Pd2TaHf3 [P4mm]; DFT (LDA) (remark: doubtful: it includes the strain energy of another functional's geometry); E_f -0.4 eV per atom
ZnRh2Cd [Fm-3m]; hybrid DFT (HSE06); E_f -0.3 eV per atom
HfMo2N [Cmmm]; MS2 (remark: doubtful: it includes the strain energy of another functional's geometry); E_f -0.4 eV per atom
Al3RhRu3Ta [Amm2]; OFR2; E_f -0.8 eV per atom
SbBiTeSe2 [Cm]; PET-MAD-S 1.6+D3(BJ) (machine-learned potential); E_f -0.3 eV per atom
Zn3CdAs4P4 [P1]; r2SCAN+rVV10; E_f -0.1 eV per atom
Ag2ZnGeSe4 [I-42m]; DFT (r2SCAN); E_f -0.4 eV per atom
Bi2Ga2Fr2O [C2/m]; r2SCAN+D3(BJ); E_f -0.7 eV per atom
BaCuSn [P63/mmc]; hybrid DFT (HSE06); E_f -0.4 eV per atom
barium nitride hydride [P-3m1]; hybrid DFT (HSE06); E_f -0.5 eV per atom
Ga2AgPd2Sc [P-3m1]; r2SCAN+D3(BJ); E_f -0.6 eV per atom
NbZrSi2As2 [P4mm]; DFT (PBEsol); E_f -0.8 eV per atom
Ru2Ge [Immm]; r2SCAN+SOC; E_f 0.1 eV per atom
InCdAsS [R3m]; WC; E_f -0.4 eV per atom
NbHfB2 [Amm2]; DFT (LDA); E_f -0.8 eV per atom
MoW [Fd-3m]; GAM; E_f 0.0 eV per atom